First-principles data

With DFT-PBEsol, we obtain for the (010) surface plane of monoclinic NiTi (11.9 Å thin film) a work function Φ of 4.35 eV. Calculations on BSb (space group F-43m) with PET-OMAD-S (machine-learned potential) yield a formation enthalpy of 0.36 eV/atom. With PBE+D4, we obtain for a sheet of In2Ga2SeS3 (remark: doubtful) an ionization potential of 6.14 eV. With DFT (r2SCAN), we obtain for a freestanding sheet of tetragonal ordered NiSe0.5Te0.5 (space group P4mm) (number of layers: 1) (remark: doubtful) a work function Φ of 5.20 eV. With r2SCAN+D3(BJ), we obtain for monoclinic ordered HfS0.5Se1.5 (space group Pm) a lattice constant a of 6.139 Å, a unit cell dimension b of 3.715 Å, a c of 6.425 Å, a ρ of 7.094 g/cm³, an average nearest-neighbour interatomic distance of 2.597 Å and a conventional unit cell angle β of 90.14 deg. Calculations on orthorhombic CuInSTe (space group I212121) with PET-OMat-S+D3(BJ) (machine-learned potential) yield a bulk elastic modulus of 59 GPa. With DFT-PBE, we obtain for rhombohedral Li4PtPdGa2 (space group R3m) a lattice constant a of 4.299 Å and a c of 21.08 Å. Calculations on Al3GaN2P2 (space group P3m1) with r2SCAN+D3(BJ)-ATM (remark: doubtful: the cell and its end members may not have kept one structure) yield an alloy formation enthalpy from the P3m1 parent compounds Al2NP and Ga2NP of 33.30 meV per atom. Calculations on rhombohedral AlCu (space group R-3m) with DFT-PBEsol yield a density of states N(E) averaged over approximately EF ± 0.2 eV of 0.308 states/eV per atom and a mean Fermi speed of 9.603 10⁵ m/s. Calculations on the (110) surface plane of orthorhombic Co2PtPd (space group Pmmm) (8.7 Å thin film) with DFT-PBEsol yield a work function Φ of 5.03 eV. With DFT-PBE, we obtain for GeTe (space group P63/mmc) (remark: doubtful) a density of states N(E) averaged over approximately EF ± 0.2 eV of 0.126 states/eV per atom. With DFT-PBEsol, we obtain for the (010) surface plane of orthorhombic VGeSn (space group Fdd2) (4.5 Å thin film) a density of states N(E) averaged over approximately EF ± 0.2 eV of 0.787 states/eV per atom and a maximum site-projected spin moment of 0.000 Bohr magnetons.